formula & symmetry & functional & net magnetic moment [μB/atom] \\
\hline
LiTaPd$_{2}$ & C2/m, monoclinic & r2SCAN meta-GGA & 0.00 \\
TaVB2 & Amm2 & r2SCAN meta-GGA & 0.00 \\
Y$_{2}$Fe$_{3}$Rh & R-3m, rhombohedral & r2SCAN meta-GGA & 1.13 \\
YNbCo$_{4}$Sn$_{2}$ & I4$_{1}$/amd, tetragonal & r2SCAN meta-GGA & 0.50 \\